trigonal C1 I2 Y2 (P-3m1, #164) by RPA@r2SCAN -> ΔEf -1.40 eV atom⁻¹
hexagonal Co1 Ni5 (P-62m, #189) by SevenNet-0 (machine-learned potential) (remark: without LO-TO splitting) -> highest phonon wavenumber at q = 0 (without LO–TO splitting) 315 1/cm
monoclinic Cr3 Cs1 K2 Te6 (C2/m, #12), magnetic moments reversed on every other (001) plane by r2SCAN -> density ρ 5.062 g/cc, mean nearest-neighbour distance 2.975 Å
InGa2BP4 (R3m) by HSE06 -> calculated Eg (direct) 0.942 eV
monoclinic Al1 La2 Lu1 O6 (Pm, #6) by PBEsol -> length of lattice vector a 5.849 Å, b-axis length 3.843 Å, c lattice constant 7.714 Å, density ρ 5.887 g/cc, mean nearest-neighbour distance 2.019 Å, conventional unit cell angle β 110.5 °
monoclinic As3 Lu6 P2 Sb1 (Cm, #8) by PET-OMat-S (machine-learned potential) -> K0 80 GPa
DyCu2Pb (Fm-3m) by PBEsol -> total magnetic moment per atom 1.16 μB/atom
chalcopyrite CuInTe2, uniaxially strained by -1.5% along [001] by LDA -> calculated band-gap energy 0.00 eV; vs lab value: CuInTe2 (chalcopyrite, I-42d): band gap = 0.97 eV (single crystal, 1.1e+17 carriers per cm³, 300 K, n-type, annealed in In, optical absorption)